[vdW-DF-C09] Y2CH2 (space group P-3m1): electronic density of states near the Fermi level (within about 0.4 eV) = 0.180 states/eV per atom
[GGA-PBE] IrNiSi2 (space group No. 31): electronic density of states near the Fermi level (within about 0.4 eV) = 0.214 states/eV per atom
[GGA-PBEsol] Ti2NbAl3 (space group P-3m1), Ge substituting for Al (11-fold site), 1 in 18: electronic density of states near the Fermi level (within about 0.4 eV) = 0.669 states/eV per atom
[GGA-PBE] Hf2TiC3 (space group P2/m): electronic density of states near the Fermi level (within about 0.4 eV) = 0.144 states/eV per atom
[GGA-PBEsol] NbRuCuAl (space group No. 47): electronic density of states near the Fermi level (within about 0.4 eV) = 0.544 states/eV per atom
[GGA-PBEsol] WMo7N8 (space group No. 187), B(N) (site 4 of 4), 12.5% B (remark: doubtful: the average over energy may be far from the value at the Fermi level itself, and can even change the other way): electronic density of states near the Fermi level (within about 0.4 eV) = 0.363 states/eV per atom
[PW91] Hf2CN (space group P4/mmm): electronic density of states near the Fermi level (within about 0.4 eV) = 0.219 states/eV per atom
[GGA-PBE] HfZrTiN3 (space group Imm2), neutral N vacancy (site 3 of 3), 30-atom cell: electronic density of states near the Fermi level (within about 0.4 eV) = 0.385 states/eV per atom
[r²SCAN] PdAu2In3 (space group No. 65): electronic density of states near the Fermi level (within about 0.4 eV) = 0.347 states/eV per atom
[GGA-PBE] Sr2ZnBi2 (space group No. 72), La(Sr), 25% La (remark: doubtful): electronic density of states near the Fermi level (within about 0.4 eV) = 0.294 states/eV per atom
[GGA-PBEsol] D022 NbPd3 (space group No. 139), Nb(Pd)^{×} (site 2 of 2), 36-atom cell: electronic density of states near the Fermi level (within about 0.4 eV) = 0.632 states/eV per atom
[r²SCAN] 211 MAX phase V2AlC, Ga(Al), 1 in 8: electronic density of states near the Fermi level (within about 0.4 eV) = 0.528 states/eV per atom
[GGA-PBEsol] Cu2Mn2AsSb (space group No. 99), V(Cu)^{×}, 24-atom cell (remark: not the ground state): electronic density of states near the Fermi level (within about 0.4 eV) = 0.603 states/eV per atom, spin polarisation near the Fermi level = -25.80 %, cell spin magnetic moment = 28.48 μ_B, largest local spin magnetic moment μ_spin = 3.524 μ_B
[GGA-PBEsol] Rh3Co2Ni (space group No. 155): electronic density of states near the Fermi level (within about 0.4 eV) = 1.307 states/eV per atom, spin polarisation near the Fermi level = -14.29 %, largest local spin magnetic moment μ_spin = 1.848 μ_B, energy of mixing ΔE_mix (reference states: RhCo and RhNi, both in space group P-6m2) = -3.767 meV per atom
[LDA] NbP2O7 (space group No. 205) (remark: doubtful): electronic density of states near the Fermi level (within about 0.4 eV) = 0.416 states/eV per atom
[r²SCAN] VMoGe4 (space group No. 11): electronic density of states near the Fermi level (within about 0.4 eV) = 0.429 states/eV per atom
[LDA] B20 NiSi (space group No. 198), In(Si), 12.5% In: electronic density of states near the Fermi level (within about 0.4 eV) = 0.377 states/eV per atom
[r²SCAN] CaMgHf2P4 (space group No. 123), Au(Mg), 1 in 8: electronic density of states near the Fermi level (within about 0.4 eV) = 0.206 states/eV per atom
[PBE+D3(BJ)] hcp Al (space group No. 194), V(Al)^{×}, 36-atom cell: electronic density of states near the Fermi level (within about 0.4 eV) = 0.397 states/eV per atom
[LDA] MgCu2 (space group No. 227): electronic density of states near the Fermi level (within about 0.4 eV) = 0.403 states/eV per atom
[PBE+D3(BJ)] In2Ga4AsSb5 (space group No. 6): electronic density of states near the Fermi level (within about 0.4 eV) = 0.073 states/eV per atom
[GGA-PBE] InGaSb2 (space group No. 8): electronic density of states near the Fermi level (within about 0.4 eV) = 0.402 states/eV per atom
[r²SCAN] LiPd2Sn (space group No. 225), Zn(Li), 1 in 8: electronic density of states near the Fermi level (within about 0.4 eV) = 0.377 states/eV per atom
[LDA] Na2Al2SiGe (space group No. 99): electronic density of states near the Fermi level (within about 0.4 eV) = 0.155 states/eV per atom
[revTPSS] HfZr3TiN5 (space group No. 160), C(N) (site 1 of 5), 20% C: electronic density of states near the Fermi level (within about 0.4 eV) = 0.320 states/eV per atom
[GGA-PBE] L12 PdNi3 (space group Pm-3m), Au substituting for Ni, 8.33% Au: electronic density of states near the Fermi level (within about 0.4 eV) = 1.505 states/eV per atom, spin polarisation near the Fermi level = -66.51 %, cell spin magnetic moment = 8.811 μ_B, largest local spin magnetic moment μ_spin = 0.753 μ_B
[r²SCAN] Fe2Co3Pt3 (space group No. 115): electronic density of states near the Fermi level (within about 0.4 eV) = 0.626 states/eV per atom, spin polarisation near the Fermi level = -56.21 %, largest local spin magnetic moment μ_spin = 3.270 μ_B
[GGA-PBEsol] Pt (space group No. 225), Pd(Pt), 1 in 27: electronic density of states near the Fermi level (within about 0.4 eV) = 1.510 states/eV per atom
[RPBE] GaAlPSb (space group No. 160), Ga(P)^{×}, 28-atom cell: electronic density of states near the Fermi level (within about 0.4 eV) = 0.217 states/eV per atom
[GGA-PBEsol] Ti3InN4 (space group No. 221), V(N)^{×} (next to 2 In and 4 Ti), 32-atom cell: electronic density of states near the Fermi level (within about 0.4 eV) = 0.455 states/eV per atom
[BLYP] TiSi (space group No. 65), Zr(Ti), 1 in 16: electronic density of states near the Fermi level (within about 0.4 eV) = 0.586 states/eV per atom
[GGA-PBE] Sn3Si3Ge2 (space group P1): electronic density of states near the Fermi level (within about 0.4 eV) = 0.325 states/eV per atom, energy of mixing ΔE_mix (reference states: Sn3Ge5 and Sn3Si5, both in space group R3) = 7.480 meV per atom